Computed values

Within DFT (PBE), Pb3Si3N8 in #6 is found to have a mean Pb-site bond distance (CN = 4) of 2.172 angstrom.

PbSeO4 in #15 was studied in DFT (PBEsol), where its mean Pb-site bond distance (CN = 4) equals 2.652 angstrom.